Computed values

Q: What does DFT (PBEsol) give for a neutral Al-on-Y antisite (13-fold site) in Y9Al3N2 (space group P-3m1) (28-atom cell, from the pure elements)?
A: The defect formation energy is 0.39 eV.

Task: estimate the DFT (PBEsol) result for Si on the Al site ($\mathrm{Si_{Al}}$) in hexagonal intermetallic YPd$_2$Al (space group #194) (site fraction 1/8).
Answer: near-Fermi-level density of states (DOS, window half-width ≈ 0.4 eV) 0.531 states/eV per atom

Task: estimate the DFT (r2SCAN) result for Hg on the In site ($\mathrm{Hg_{In}}$) in 3R-AgInO$_2$ (site fraction 1/7).
Answer: energy of substitution 4.80 eV

Q: What does CAM-B3LYP give for a neutral Ge vacancy ($\mathrm{V_{Ge}}$) in orthorhombic IrGeP (space group #31) (24-site supercell)?
A: The calculated maximum gap around the Fermi energy is 2.914 eV and the calculated gap between the highest occupied and lowest unoccupied levels is 2.914 eV.

Task: estimate the DFT (LDA) result for the (10$\bar{1}$0) surface of trigonal IrPd$_2$Te$_6$ (iridium palladium telluride) (space group #162) (slab thickness = 12.3 Å) (remark: doubtful: it includes the strain energy of another functional's geometry).
Answer: surface energy σ 0.87 J m⁻²

Q: What does DFT (r2SCAN) give for a (001) slab of PtN$_2$ (platinum nitride) (thickness ≈ 12 Å, Sb substituted for the outermost N)?
A: The ionization potential is 3.89 eV.

Q: What does DFT (LDA) give for orthorhombic intermetallic Ti$_2$Ni (space group #63)?
A: The calculated band-gap energy is 0.00 eV.

Task: estimate the DFT (PBEsol) result for rhombohedral intermetallic Ta$_2$Nb$_5$Co$_6$ (space group #166).
Answer: lowest zone-centre optic mode frequency (negative when imaginary) 83.15 cm^-1

Q: What does DFT (LDA) give for orthorhombic Co$_2$IrNi$_3$GeSi$_5$ (space group #25)?
A: The near-Fermi-level density of states (DOS, window half-width ≈ 0.4 eV) is 0.425 states/eV per atom, the degree of spin polarisation around E$_F$ is -6.75 % and the highest spin magnetic moment among all atomic sites is 0.413 μB.

Task: estimate the EV93 result for the (11$\bar{2}$0) surface of trigonal SrLaAg$_2$Ge$_2$ (strontium lanthanum silver germanide) (space group #164) (slab thickness = 4.5 Å).
Answer: calculated band-gap energy 0.00 eV

Task: estimate the r2SCAN+D3(BJ)-ATM result for the monoclinic intermetallic TiNb$_{10}$ (001) surface (space group #12) (slab thickness = 12.3 Å).
Answer: surface energy σ 2.81 J m⁻²

Task: estimate the hybrid DFT (HSE06) result for the (100) surface of GeS2 (space group Fdd2) (9.2 Å film).
Answer: ionization potential 6.26 eV

Q: What does MACE-MPA-0 (machine-learned potential) give for the hexagonal intermetallic CoSn (10$\bar{1}$0) surface (space group #194) (slab thickness = 6.7 Å)?
A: The surface energy σ is 1.16 J m⁻².

Task: estimate the r2SCAN+D3(BJ) result for a neutral S vacancy (site 7 of 10) in TiSn3NbS10 (space group P3m1) (45-atom cell, from the pure elements).
Answer: defect formation energy 2.05 eV

Q: What does DFT (r2SCAN) give for the brookite TiO$_2$ (010) surface (space group #61) (slab thickness = 13.8 Å)?
A: The mean nearest-neighbor separation is 1.874 angstrom, the slab thickness between the outermost nuclei is 13.41 angstrom and the min. internuclear distance is 1.793 angstrom.

Q: What does r2SCAN+SOC give for the rhombohedral Sc$_2$SiTe (10$\bar{1}$0) surface (space group #166) (slab thickness = 5.7 Å)?
A: The electron work function is 3.34 eV.

Q: What does r2SCAN+rVV10 give for the monoclinic Bi$_2$InS$_4$Cl (010) surface (space group #12) (slab thickness = 7.8 Å)?
A: The electron affinity (EA) is 3.93 eV.

Q: What does vdW-DF3-opt2 give for Ag on the vanadium site ($\mathrm{Ag_{V}}$) in tetragonal intermetallic VRh (space group #123) (site fraction 1/16)?
A: The energy of substitution is 1.38 eV.

Q: What does hybrid DFT (HSE06) give for the tetragonal intermetallic BaZn$_2$AlSn (100) surface (space group #107) (slab thickness = 11.5 Å)?
A: The near-Fermi-level density of states (DOS, window half-width ≈ 0.2 eV) is 0.268 states/eV per atom.

Task: estimate the SevenNet-l3i5 (machine-learned potential) result for ZnReF6 (space group R-3).
Answer: C11 22.05 GPa, C12 8.18 GPa, C13 15.31 GPa, C33 54.47 GPa and C44 4.86 GPa

Task: estimate the PBEsol+DMFT result for tetragonal intermetallic TiAl$_8$ (space group #139).
Answer: maximum dynamically screened moment of a d shell in the paramagnetic state 0.255 μB, instantaneous d-shell moment (maximum over sites) 1.693 μB and QP mass enhancement 1.094

Task: estimate the PET-OMat-S (machine-learned potential) result for Al on the Ge site ($\mathrm{Al_{Ge}}$) (site 1 of 2) in monoclinic ordered Zr$_{0.5}$Ti$_{0.5}$GeO$_4$ (space group #3) (site fraction 1/4).
Answer: energy of substitution -1.89 eV

Task: estimate the DFT (r2SCAN) result for Pt on the Cu site ($\mathrm{Pt_{Cu}}$) (site 2 of 2) in tetragonal Cu$_2$ZnGeTe$_4$ (space group #82) (site fraction 1/8).
Answer: cell length a 6.021 angstrom, lattice parameter c 12.04 angstrom, average distance from the impurity site to the 4 nearest atoms 2.598 angstrom and relative change in volume per atom 0.354 %

Task: estimate the DFT (r2SCAN) result for Li on the Zn site ($\mathrm{Li_{Zn}}$) in orthorhombic CsMg$_2$Zn$_2$As$_3$ (cesium magnesium zinc arsenide) (space group #47) (site fraction 1/8).
Answer: energy of substitution -0.08 eV

Task: estimate the hybrid DFT (HSE06) result for a neutral As vacancy (site 1 of 2) in B4PAs2Sb (space group Pmm2) (32-atom cell).
Answer: calculated maximum gap around the Fermi energy 0.653 eV and calculated gap between the highest occupied and lowest unoccupied levels 0.000 eV

Task: estimate the r2SCAN+rVV10 result for a neutral Te vacancy ($\mathrm{V_{Te}}$) in tetragonal ordered BaSe$_{0.5}$Te$_{0.5}$ (space group #123) (vs. pure elements, 32 atoms/cell).
Answer: defect formation energy 4.53 eV

Q: What does hybrid DFT (HSE06) give for the monoclinic intermetallic Au$_5$Zn$_2$Ga$_2$ (110) surface (space group #12) (slab thickness = 7.8 Å) (remark: doubtful: it includes the strain energy of another functional's geometry)?
A: The surface energy σ is 0.51 J m⁻².

Q: What does DFT (PBEsol) give for a neutral Hf vacancy ($\mathrm{V_{Hf}}$) in tetragonal HfPt$_2$Si$_2$ (hafnium platinum silicide) (space group #139) (25-site supercell)?
A: The near-Fermi-level density of states (DOS, window half-width ≈ 0.4 eV) is 0.522 states/eV per atom.

Task: estimate the DFT (PBEsol) result for the cubic intermetallic VRuCoGa (110) surface (space group #216) (slab thickness = 4.1 Å).
Answer: magnetization M 0.00 μ_B/atom

Q: What does DFT (PBEsol) give for the tetragonal intermetallic NbSn$_2$ (100) surface (space group #139) (slab thickness = 7.3 Å)?
A: The near-Fermi-level density of states (DOS, window half-width ≈ 0.2 eV) is 0.535 states/eV per atom.

Task: estimate the DFT (r2SCAN) result for Lu on the Sc site ($\mathrm{Lu_{Sc}}$) (5-fold site) in trigonal Sc$_5$Te$_3$ (scandium telluride) (space group #162) (site fraction 1/30).
Answer: energy of substitution 0.11 eV

Q: What does PET-MAD-S 1.6+D3(BJ) (machine-learned potential) give for a neutral P vacancy (site 4 of 4) in In7GaP6Sb2 (space group Cm) (32-atom cell, from the pure elements)?
A: The defect formation energy is 2.42 eV.